Simulation summary

| Formula | System | Theory | Remark | Result |
|---|---|---|---|---|
| a 2-atom Ag cluster on bare MgO(100) | lowest form found, unreacted with the surface | rev-vdW-DF2 | the same calculation in r2SCAN+rVV10 missed its lab check | −E_form per atom of the adsorbed cluster, relative to isolated adatoms (positive = stable) 0.77 eV; single-atom removal energy, referenced to an isolated adatom on the surface 1.55 eV; energy per atom relative to the bulk metal 1.42 eV; average binding energy per atom of the supported cluster, free-atom reference (positive = bound) 1.34 eV |
| Ag2 cluster adsorbed on clean InP(110) | lowest-energy structure found, unreacted with the surface | DFT-PBEsol | the same calculation in r2SCAN+rVV10 missed its lab check | −E_form per atom of the adsorbed cluster, relative to isolated adatoms (positive = stable) 0.50 eV; single-atom removal energy, referenced to an isolated adatom on the surface 0.99 eV; energy per atom relative to the bulk metal 0.64 eV; average binding energy per atom of the supported cluster, free-atom reference (positive = bound) 2.45 eV |
| W_2 on Si(111):CH3, one CH3 per outermost Si atom | lowest-energy structure found, unreacted with the surface | HSE06+D3(BJ)//r2SCAN+rVV10 | the same calculation in r2SCAN+rVV10 missed its lab check; rests on an intact structure that is metastable against reacting with the surface | −E_form per atom of the adsorbed cluster, relative to isolated adatoms (positive = stable) 1.70 eV; single-atom removal energy, referenced to an isolated adatom on the surface 3.40 eV |
| Pt3 cluster adsorbed on clean TiN(100) | lowest-energy structure found, unreacted with the surface | DFT-PBEsol | the same calculation in r2SCAN+rVV10 missed its lab check | −E_form per atom of the adsorbed cluster, relative to isolated adatoms (positive = stable) 0.83 eV; single-atom removal energy, referenced to an isolated adatom on the surface 1.71 eV; energy per atom relative to the bulk metal 1.26 eV |
| Rh5 cluster adsorbed on monolayer MoSe2 | lowest-energy structure found, unreacted with the surface | r2SCAN+rVV10 | this method missed its lab check | −E_form per atom of the adsorbed cluster, relative to isolated adatoms (positive = stable) 0.82 eV; single-atom removal energy, referenced to an isolated adatom on the surface 1.17 eV; energy per atom relative to the bulk metal 2.28 eV; average binding energy per atom of the supported cluster, free-atom reference (positive = bound) 3.51 eV |
| a 2-atom Mo cluster on monolayer MoS2 | lowest form found, unreacted with the surface | r2SCAN+rVV10 | this method missed its lab check; rests on an intact structure that is metastable against reacting with the surface | −E_form per atom of the adsorbed cluster, relative to isolated adatoms (positive = stable) 0.90 eV; single-atom removal energy, referenced to an isolated adatom on the surface 1.81 eV; energy per atom relative to the bulk metal 3.93 eV; average binding energy per atom of the supported cluster, free-atom reference (positive = bound) 2.06 eV |
| Bi2 cluster adsorbed on monolayer WSe2 | lowest-energy structure found, unreacted with the surface | HSE06+D3(BJ)//r2SCAN+rVV10 | the same calculation in r2SCAN+rVV10 missed its lab check | −E_form per atom of the adsorbed cluster, relative to isolated adatoms (positive = stable) 1.05 eV; single-atom removal energy, referenced to an isolated adatom on the surface 2.11 eV; average binding energy per atom of the supported cluster, free-atom reference (positive = bound) 1.60 eV |
| a 5-atom Ir cluster on bare ZrN(100) | lowest form found, unreacted with the surface | RPBE | the same calculation in r2SCAN+rVV10 missed its lab check; the program warned about an electronic state | −E_form per atom of the adsorbed cluster, relative to isolated adatoms (positive = stable) 0.70 eV; single-atom removal energy, referenced to an isolated adatom on the surface 0.72 eV; energy per atom relative to the bulk metal 1.00 eV; average binding energy per atom of the supported cluster, free-atom reference (positive = bound) 5.53 eV; fragmentation energy into adsorbed clusters of 3 and 2 atoms 1.24 eV |
| Ag_5 cluster adsorbed on Cu(100) | lowest-energy structure found, unreacted with the surface | DFT-PBEsol | the same calculation in r2SCAN+rVV10 missed its lab check; a larger cell may hold a lower, longer shape | −E_form per atom of the adsorbed cluster, relative to isolated adatoms (positive = stable) 0.21 eV; single-atom removal energy, referenced to an isolated adatom on the surface 0.23 eV; energy per atom relative to the bulk metal 0.11 eV; average binding energy per atom of the supported cluster, free-atom reference (positive = bound) 2.98 eV; fragmentation energy into adsorbed clusters of 3 and 2 atoms 0.31 eV |
| 2-atom nickel cluster supported on monolayer HfS2 in the 1T phase | lowest-energy structure found, unreacted with the surface | rev-vdW-DF2 | the same calculation in r2SCAN+rVV10 missed its lab check | −E_form per atom of the adsorbed cluster, relative to isolated adatoms (positive = stable) -0.40 eV; single-atom removal energy, referenced to an isolated adatom on the surface -0.80 eV; energy per atom relative to the bulk metal 0.83 eV |
| W_n (n = 5) on an α-cristobalite SiO2(101) slab carrying 4.9 surface Si-CH3 units per nm² | lowest-energy structure found, unreacted with the surface | DFT-PBEsol | the same calculation in r2SCAN+rVV10 missed its lab check; rests on an intact structure that is metastable against reacting with the surface | −E_form per atom of the adsorbed cluster, relative to isolated adatoms (positive = stable) 4.85 eV; single-atom removal energy, referenced to an isolated adatom on the surface 6.74 eV; fragmentation energy into adsorbed clusters of 3 and 2 atoms 7.25 eV |
| Ti2 cluster adsorbed on clean TaC(100) | lowest-energy structure found, unreacted with the surface | RPBE | the same calculation in r2SCAN+rVV10 missed its lab check | −E_form per atom of the adsorbed cluster, relative to isolated adatoms (positive = stable) 0.50 eV; single-atom removal energy, referenced to an isolated adatom on the surface 1.01 eV; energy per atom relative to the bulk metal 0.96 eV; average binding energy per atom of the supported cluster, free-atom reference (positive = bound) 3.85 eV |